Calculated properties

With PBE+D4, we obtain for bismuth monoselenide (BiSe) in No. 225 (remark: doubtful: it includes the strain energy of another functional's geometry) a ΔE (vs. P-3m1 phase) of 145.2 meV/atom.
With SCAN, we obtain for SiSn in P63mc (remark: doubtful: it includes the strain energy of another functional's geometry) a ΔE (vs. P-3m1 phase) of -20.08 meV/atom.
With PW91, we obtain for zinc-blende Si0.5Ge0.5 (remark: doubtful: it includes the strain energy of another functional's geometry) a ΔE (vs. P-3m1 phase) of -3.98 meV/atom.
With EAM (force field), we obtain for TaTi in No. 65 a ΔE (vs. P-3m1 phase) of -21.48 meV/atom.
With SevenNet-l3i5 (machine-learned potential), we obtain for NiNa2O2 in No. 71 a ΔE (vs. P-3m1 phase) of -113.5 meV/atom.
Calculations on RuMo in No. 166 with PET-OMat-S (machine-learned potential) yield a ΔE (vs. P-3m1 phase) of -2.50 meV/atom.
With PET-OMAD-S (machine-learned potential), we obtain for IrMo in No. 187 a ΔE (vs. P-3m1 phase) of -296.1 meV/atom.
Calculations on rock-salt scandium monoselenide in No. 225 with PET-MAD-S 1.6 (machine-learned potential) (remark: doubtful: it includes the strain energy of another functional's geometry) yield a ΔE (vs. P-3m1 phase) of -143.6 meV/atom.
Calculations on ordered CdSe0.5Te0.5 in No. 160 with DFT (PBE) yield a ΔE (vs. P-3m1 phase) of -106.8 meV/atom.
With SCAN, we obtain for ordered Ta0.5Nb0.5C in No. 156 (remark: doubtful: it includes the strain energy of another functional's geometry) a ΔE (vs. P-3m1 phase) of -1.14 meV/atom.
Calculations on wurtzite CuI in P63mc with PET-OMat-S (machine-learned potential) (remark: doubtful: it includes the strain energy of another functional's geometry) yield a ΔE (vs. P-3m1 phase) of 3.66 meV/atom.
With r2SCAN meta-GGA, we obtain for SbTe in No. 194 (started as wurtzite) (remark: doubtful: it includes the strain energy of another functional's geometry) a ΔE (vs. P-3m1 phase) of 348.3 meV/atom.
Calculations on RhCo in Pm-3m with DFT (PBEsol) (remark: doubtful: it includes the strain energy of another functional's geometry) yield a ΔE (vs. P-3m1 phase) of 135.3 meV/atom.
With PET-MAD-S 1.6 (machine-learned potential), we obtain for bismuth monotelluride (BiTe) in No. 194 (remark: doubtful: it includes the strain energy of another functional's geometry) a ΔE (vs. P-3m1 phase) of 340.3 meV/atom.
With r2SCAN meta-GGA, we obtain for lanthanum sesquioxide (La2O3) in No. 191 (started as P321) (remark: doubtful: it includes the strain energy of another functional's geometry) a ΔE (vs. P-3m1 phase) of 261.5 meV/atom.
Calculations on NiS in Fm-3m with MACE-MPA-0 (machine-learned potential) yield a ΔE (vs. P-3m1 phase) of 66.98 meV/atom.